Calculated properties

Crystal, Case, Functional, Remark, Ge–H bond length in charge state 0 [Å], Harmonic Ge–H stretching wavenumber in charge state 0 [1/cm], "Anharmonic ν(Ge-H), q = 0 [1/cm]", "Harmonic Ge-D bond-stretching wavenumber, charge state q = 0 [1/cm]", Anharmonically corrected Ge-D stretch wavenumber for charge state 0 [1/cm]
N on Ge's site with added H near the interface of pseudomorphic Si0.5Ge0.5 on Si(001), 3.1 Å into the Si0.5Ge0.5 from interface 1, r²SCAN, one site in one model; the passivant doesn't stay bonded at the defect; this method missed its lab check, 1.516, 2160, 2060, 1538, 1488